Simulation summary

BaNiF6, (11-20) film, about 11 Å thick, with Br for the outermost F by HSE06 hybrid DFT (remark: doubtful: the run may have ended in a false, metastable or unconverged electronic or spin state) -> vacuum work function 5.83 eV
MnNiSe₂O₈ (P3̄m1, no. 164), neutral point defect Mn(Se), 36-atom supercell, referenced to the pure elements by SCAN+rVV10 (remark: not the ground state; doubtful: it includes the strain energy of another functional's geometry) -> ΔE_f -2.29 eV
Y2Cr2CSi2 (C2/m) by r2SCAN meta-GGA -> density of states N(E) averaged over approximately E_F ± 0.4 eV 0.455 states/eV per atom
ordered SrMg₀.₈Zn₀.₂ (P4/mmm, no. 123), (101) face, 4.0 Å thin film by HSE06 hybrid DFT -> density of states N(E) averaged over approximately E_F ± 0.2 eV 0.999 states/eV per atom